Simulation summary

## Pb2CuWS6 (space group I4/m)
PET-MAD-S 1.6 (machine-learned potential) results
remark: without LO-TO splitting
highest zone-center phonon: 418 cm⁻¹

## PtPdAuCd (space group No. 10), biaxially strained by +3% in the (001) plane
PW91 results
density of states within about 0.2 eV of the Fermi level: 0.518 states/eV per atom
mean Fermi velocity: 5.671 10⁵ m/s

## Ca2HfZrO6 (space group No. 123)
SevenNet-l3i5+D3(BJ) (machine-learned potential) results
remark: without LO-TO splitting
highest zone-center phonon: 812 cm⁻¹

## Cd3HgSTe3 (space group No. 156)
PBEsol results
lattice constant a: 4.484 Å
lattice constant c: 14.65 Å
density: 6.201 g/cm³
mean distance to the nearest neighbour: 2.705 Å